When the (02-21) surface of delafossite LaCuO2 (space group R-3m) (ending in half a plane of La over O) is calculated with r²SCAN, the perpendicular relaxation of the outermost lanthanum atoms away from the slab's central plane is -0.20 Å.